First-principles data

ωB97M-V//ωB97X-D3(BJ) run on the gas-phase ligand exchange SiH2(CH3)(N(CH3)2) + Al(CH3)3 → SiH(CH3)2(N(CH3)2) + AlH(CH3)2 finished: Eckart tunneling correction factor for the highest transition state at 100 °C = 1, Eckart tunneling correction factor for the highest transition state at 200 °C = 1, Eckart tunneling correction factor for the highest transition state at 300 °C = 1, Eckart tunneling correction factor for the highest transition state at 400 °C = 1